| Crystal | Symmetry | Theory | Remark | Result |
|---|---|---|---|---|
| Li2TaNbO6 | C2/m | DFT (PBE) | doubtful: it includes the strain energy of another functional's geometry | relative energy E_rel (reference: C2 ordering) -0.666 meV per atom |
| intermetallic NbW₄ | No. 69 | PET-OMat-S (machine-learned potential) | - | bulk modulus B0 268 GPa |